Calculated properties

* the reaction Co(acac)3* → Co(CH3C(O)CHC(CH2)O)(acac)2* + H* on Co(0001), acac: acetylacetonate: rev-vdW-DF2 (remark: this method puts whole depositions too far uphill) energy of reaction with all species adsorbed separately -0.24 eV
* the gas-phase protolysis Ir(acac)(CO)2 + PH3 → Ir(PH2)(CO)2 + Hacac, Hacac: acetylacetone (enol), acac: acetylacetonate: PW6B95-D3(BJ)//ωB97X-D3(BJ) (remark: the same calculation in ωB97M-V missed its lab check on transition metals' reaction enthalpies) H(products) − H(reactants) at 298 K 135.9 kJ/mol
* tetragonal rutile SnO2, Re substitutional on Sn, most stable configuration of each charge state: r2SCAN (remark: not checked against measurements) defect relaxation volume for q = 0 -1.9 Å³
* SiF2N(CH3)2(ads) → N(CH3)2(ads) + SiF2(ads) on C54-TiSi2(131), Si/Ti-terminated, Miller indices referred to axes a < b < c: harmonic transition-state theory on RPBE//rev-vdW-DF2 log10(k_1/s⁻¹), forward step, T = 200 °C 8.9, log10(k_1/s⁻¹), forward step, T = 300 °C 9.7, log10(k_1/s⁻¹), forward step, T = 400 °C 10.3, log10 of the backward rate constant in site⁻¹ s⁻¹ at 300 °C and unit coverages 8.0
* a free-standing (0001) film of 4 cation layers cut from hexagonal (P-3m1) La2O3, indexed on a 3.9 × 3.9 × 6.1 Å cell, 2×2 cell, with 1 × (O replaced by 2 Cl) on each face per 53 Å² cell: r2SCAN+rVV10 (remark: not checked against measurements; the film left that phase as it relaxed, and what it became depends on the search) excess normal force per unit width per face along the 7.86 Å cell edge (positive in tension) -2.75 N/m, excess in-plane normal force per unit width per face perpendicular to the 7.86 Å cell edge (positive in tension) -0.89 N/m, absolute excess shear stress per surface along the 7.86 Å lattice vector 1.61 N/m
* ferroelectric LiNbO3, Ag substitutional on Nb: DD-RSH-CAM full width at half maximum of the emission band at 300 K for hole capture at charge -4 0.74 eV
* transition state for the gas-phase ligand-exchange reaction NiCl2 + SiH2I2 → NiClI + SiH2ClI, on the triplet surface: ωB97X-D3(BJ) forming Si–Cl bond length 2.28 angstrom, MBO(Si···Cl) for the bond being formed 0.75
* amorphous indium-gallium oxide (1:2 In:Ga), In atom (neighbours O at 2.08, 2.16, 2.20 and 2.44 Å; nearest metal Ga at 3.06 Å; 2.11 Å from the defect) with the most spin in its sphere at an O vacancy holding one H (charge 0; as H on metal; the missing O was bonded to 1 In and 2 Ga; nearest metals Ga at 1.7 Å, In at 2.1 Å, Ga at 2.4 Å, In at 3.0 Å and Ga at 3.6 Å): HSE06 on r2SCAN geometries (remark: not checked against measurements; a learned potential made the glass; it may ionize in a larger cell; this method's Ga and In couplings were 30 to 70% too small in two measured radicals; the isotropic part lacks core polarization; this form is never the stable one in HSE06) isotropic part of the ¹¹⁵In hyperfine tensor 6165 MHz, weakest principal hyperfine coupling to the indium-115 nucleus 6085 MHz, middle eigenvalue of the In-115 hyperfine matrix (ordered by magnitude) 6091 MHz, principal value of A(¹¹⁵In) with the largest magnitude 6319 MHz
* interstitial O near the interface of amorphous HfO2 on amorphous InGaZnO4, 4.5 Å into the amorphous InGaZnO4 from interface 2, bonded to 2 O at charge +2, bonded to 1 In + 2 Zn at charge -2: HSE06 (remark: one site in one model) integrated spin density in charge state +1 1 Bohr magnetons, shortest bond length of the O atom, to O, charge state +1 1.298 angstrom, atomic charge of O in the intrinsic atomic orbital basis, charge state +1 -0.22 e, largest atomic Hirshfeld spin population, on O, charge state +1 0.52 Bohr magnetons
* hafnon (HfSiO4), Au substitutional on Si, dopant-favourable growth limit, (Δμ_Au, Δμ_Si) = (0, -7.1) eV with respect to the elements: r2SCAN with HSE06 band edges (remark: not converged with the cell's size; not checked against measurements) formation energy at the VBM for charge state +1 4.38 eV, formation energy at the VBM for charge state 0 5.85 eV, formation energy at the VBM for charge state -1 8.15 eV, formation energy at the VBM for charge state -2 11.78 eV, formation energy at the VBM for charge state -3 16.09 eV, formation energy (E_F = E_g/2) 4.53 eV
* rutile GeO2, H in an interstitial position next to an As substitutional on Ge, charge +1, spin 1/2, about C1 symmetry, nucleus: O with 2 Ge at 1.88 to 1.89 Å and 1 As at 1.92 Å, 1.92 Å from the atom with the most spin: HSE06 (remark: this charge is never the stable one) principal component of A(¹⁷O) with the smallest absolute value -103 MHz, principal component of A(¹⁷O) with the second-largest magnitude -104 MHz, oxygen-17 hyperfine interaction tensor eigenvalue farthest from zero -146 MHz, core-polarization contribution to the ¹⁷O isotropic hyperfine coupling constant 9.62 MHz
* bare Cu(111), one impact of a neutral 75 eV Ar atom, incident along the normal, aimed at a point 0.1 Å from the middle of the widest gap between the top atoms, on a line that passes 1.36 Å from Cu at the top and 1.47 Å from Cu at the top, slab at 0 K, depths below the host's highest atom, negative above it: r2SCAN molecular dynamics (remark: one trajectory, not a mean) E_kin of the slab at 22.7 fs 11.64 eV, E_kin of the slab at 27.3 fs 18.39 eV, E_kin of the slab at 48.4 fs 36.03 eV, E_kin of the slab at 137.6 fs 16.72 eV, E_kin of the slab at 243 fs 14.77 eV, E_kin of the slab at 303.9 fs 13.90 eV
* amorphous gallium-zinc oxide (5:1 Ga:Zn), O atom (bonded to 3 Ga; 2.74 Å from the defect) at interstitial H (charge -1; as H on metal; nearest metals Ga at 1.7 Å, Ga at 1.9 Å, Ga at 2.7 Å, Ga at 3.3 Å and Ga at 3.4 Å): HSE06 on r2SCAN geometries (remark: such values missed their lab check; a learned potential made the glass; usually not the lowest form at this charge) ¹⁷O quadrupole coupling constant (C_Q) 6.33 MHz
* amorphous Al2O3 surface at a coverage of 7.2 OH per nm², C atom (bonded to H, 2 C and Hf; one of 8 alike) of intact adsorbed Hf(MeCp)2Me(OMe), 0.45 nm⁻² coverage: HSE06 ΔSCF on r2SCAN+rVV10 geometries (remark: not checked against measurements; one small patch, and a learned potential made the glass; the surface is metastable, as it has a lower form; a bond of the surface opens) core-level C 1s binding-energy shift (relative to C bonded to H, 2 C and Hf in gaseous Hf(MeCp)2Me(OMe), a mean over 8 such atoms) -0.38 eV
* clean (10-10)-oriented AlN surface, C atom (in C10H24N3W; bonded to 3 H and C; one of 6 alike) of reacted W(NtBu)2(NMe2)2 (split into C10H24N3W (on Al and N) and C2H6N (on Al)), 0.59 nm⁻² coverage: HSE06 ΔSCF on r2SCAN+rVV10 geometries (remark: its lab check passed, but had no case like this; other products may be lower) C 1s binding energy (referenced to the vacuum level of the adsorbate-free surface, calibrated to one measured line) 289.99 eV
* N_O in amorphous In-Ga-Zn-O (In:Ga:Zn = 1:1:4), site-averaged value: HSE06 (relaxed in HSE06) (remark: a learned potential made the glass; not checked against measurements, and a related check on crystals missed) effective U of the defect 0.18 eV
* reaction Ni(iPr-dad)2* → Ni(CH3CH(CH3)NCHCHNC(CH3)CH3)(iPr-dad)* + H* on Ni/Si-terminated NiSi(111) precovered with 7.8 Ni per nm², 1.54 nm² cell, iPr-dad: 1,4-diisopropyl-1,4-diazabutadiene: r2SCAN+rVV10//rev-vdW-DF2 (remark: the same calculation in rev-vdW-DF2 missed its lab check on clean surfaces' barriers; the barrier may be too high, as the path starts above the reactants' lowest state) intrinsic activation energy of the surface step, from the adsorbed reactant 1.20 eV, E_a,app (from the gas-phase reactant) -2.24 eV
* ZnF2 surface with (110) orientation, ligand transfer F* + Si(CH3)3(NMe2) → NMe2* + SiF(CH3)3, which hands NMe2 to a top Zn atom (originally bonded to 5 F), 1.65 nm² slab cell: r2SCAN+rVV10 (remark: this method missed its lab check on barriers; a lower path may exist) energy barrier from the adsorbed state 1.44 eV, apparent activation barrier relative to the separated reactants -0.26 eV, reverse activation barrier relative to the adsorbed products 0.30 eV, overall barrier height with desorption, max(E_j − E_i) for state j after state i 1.74 eV
* Si–Si bond rupture in aqueous medium with F⁻ as the etching species (silicon represented by the cluster Si(SiH3)F2–SiH3), 4 added explicit waters, c(etchant) = 1 mol/L, along the associative path: ωB97M-V/SMD//B3LYP-D4 (remark: this method missed its lab check) overall free-energy barrier ΔG‡ (25 °C, largest climb from the reactants or any earlier minimum) 61.5 kJ/mol, log₁₀(k_TST/s⁻¹) per bond (25 °C, [etchant] = 1 M) 2.0, log10 of the dilute-limit bimolecular TST rate constant per bond in M⁻¹ s⁻¹ at 25 °C 4.6
* W(110) (clean surface), Cl atom (bonded to 3 W of the surface) of the adsorbed product of the step AlCl3 → AlCl2* + Cl*, 0.88 nm⁻² coverage: r2SCAN ΔSCF on r2SCAN+rVV10 geometries (remark: not checked against measurements; the product may have lower forms) ΔBE(Cl 2p3/2) vs. Cl bonded to Al in AlCl3(g) (adsorbate-free surface work function Φ added) -1.94 eV, Cl 2p3/2 BE shift, initial-state part (adsorbate-free surface WF added, reference: Cl bonded to Al in gas-phase AlCl3) 1.49 eV, Cl 2p3/2 BE shift due to final-state effects, referenced to Cl bound to Al in AlCl3 vapor (WF of the adsorbate-free surface added to the BE) -3.43 eV
* aqueous-phase Ge–Ge cleavage reaction of GeH2(GeH3)-GeH3 (a cluster model for Ge) with F⁻, direct mechanism with no adduct intermediate, 4 additional explicit waters, etchant concentration 1 mol/L: ωB97M-V/C-PCM//B3LYP-D4 (remark: this method missed its lab check; the change with temperature is unreliable; ωB97M-V's barriers for Ge and SiGe are far above those from measured etch rates) log₁₀(k_TST/s⁻¹) per bond (80 °C, [etchant] = 1 M) -10.0
* ZB ZnO containing scandium dopants on 12.5% of cation sites and compensating cation vacancies at a site fraction of 6.25%, fully relaxed Zn39Sc6O48 supercell, one special quasi-random structure: PBEsol (remark: not checked against measurements) relative energy with respect to the wurtzite phase 30.6 meV per formula unit
* amorphous gallium-zinc oxide (1:5 Ga:Zn), O atom (bonded to 4 Zn; 3.00 Å from the defect) at an O vacancy (charge 0; the missing O was bonded to 1 Ga and 2 Zn; nearest metals Ga at 1.5 Å, Zn at 1.5 Å, Zn at 2.2 Å, Zn at 3.2 Å and Zn at 3.6 Å): r2SCAN (remark: not checked against measurements; a learned potential made the glass; with the core hole its sign may differ) O 1s BE shift (initial state only) vs. mean O BE of the defect-free film -0.01 eV, ΔE_B(O 1s, initial state) with respect to the same site in the defect-free cell 0.12 eV
* baddeleyite-type HfO2, Zr substitutional on Hf next to a Mg substitutional on Hf, charge -2, atom: O with 1 Zr at 1.99 Å, 1 Hf at 2.07 Å and 1 Mg at 2.07 Å, 2.0 Å from the defect: r2SCAN ΔSCF (remark: such values missed their lab check) O 1s binding energy shift with respect to the corresponding site in the pristine bulk -0.93 eV, O 1s XPS chemical shift vs. the mean of all oxygen sites in the defect-free crystal -1.18 eV, initial-state contribution to the O 1s core-level shift relative to the same site in the perfect crystal -0.89 eV, final-state relaxation contribution to the O 1s BE shift from the perfect-lattice value at the same site -0.04 eV